DFT results

1. BaWS4 (space group I41/a): r²SCAN+rVV10 mean atomic volume 28.2 Å³/atom
2. GeV2O7 (space group Pa-3): r²SCAN+U mass per unit volume 3.25 g/cc, signed distance to the hull of all other phases (positive above) 21 meV atom⁻¹
3. LaAsO3 (space group P21/m): HSE06 computed band gap 3.97 eV
4. monoclinic Pb16PdZr3Ti12O48 (space group No. 6): r²SCANh mean atomic volume 13.5 Å³/atom
5. orthorhombic Ti2Fe2Ru2AlSiH (space group No. 47): r2SCAN mean atomic volume 11.7 Å³/atom
6. tetragonal Pt15TcS16 (space group No. 82): r2SCAN mean atomic volume 17.3 Å³/atom
7. tetragonal UMn2Si2 (space group No. 139): r2SCAN mass per unit volume 8.07 g/cc, signed distance to the hull of all other phases (positive above) -77 meV atom⁻¹, cohesive energy Ec 4.73 eV per atom, N(EF) 0.38 per eV per atom
8. orthorhombic Na2Ge2Se5 (space group No. 33): HSE06 computed band gap 2.43 eV
9. rhombohedral Bi6UO12 (space group No. 148): r2SCAN enthalpy of formation -1.74 eV per atom
10. monoclinic La2YThN4 (space group No. 10): r2SCAN surface energy for the energetically favored orientation and termination 0.87 J m⁻², electron work function for the energetically most favorable surface orientation and termination 1.45 eV
11. cubic Ag3VS4 (space group No. 215), elements: metals: r²SCAN+rVV10 lowest antisite pair formation energy 2.39 eV
12. cubic Gd2Ni2O7 (space group No. 227): r2SCAN mean atomic volume 11.1 Å³/atom
13. monoclinic La4Al6O15 (space group No. 15): HSE06 mean atomic volume 13.6 Å³/atom
14. cubic La4ON3 (space group No. 221): r2SCAN mean atomic volume 18.2 Å³/atom
15. (CH4)(S8) (space group P4/n): r²SCAN+D4 computed min. direct gap 2.63 eV
16. orthorhombic ScGe2VSe6(111) surface (space group No. 43): PET-MAD ΔE_ads of undissociated H2O (relaxed and computed with an ML potential) -1.05 eV
17. tetragonal HgZnSn2P4(001) surface (space group No. 82): r2SCAN surface energy γ 0.71 J m⁻²
18. monoclinic Ac2MgHfS6 (space group No. 14): a fit to the RPA's screening (on r²SCAN's bands) inverse screening length 1.30 Å⁻¹
19. orthorhombic K24Ir8O33 (space group No. 38): r2SCAN mass loss as O2 in the first decomposition step 0.5 %
20. monoclinic GdMoN3 (space group No. 15), neutral nitrogen monovacancy, μ_N at the N-rich limit: r2SCAN formation energy E_f 2.60 eV
21. cubic IrPt6Ge (space group No. 225): r2SCAN modulus of elasticity in shear 74 GPa, Young's modulus E 202 GPa
22. cubic Pd4InBi7 (space group No. 215): r2SCAN mass per unit volume 10.74 g/cc, cohesive energy Ec 3.12 eV per atom, N(EF) 0.40 per eV per atom
23. orthorhombic Y3Sc3Ni2 (space group No. 26): r2SCAN enthalpy of formation -0.20 eV per atom
24. monoclinic In6Se7 (space group No. 11): r²SCAN+rVV10 enthalpy of formation -0.65 eV per atom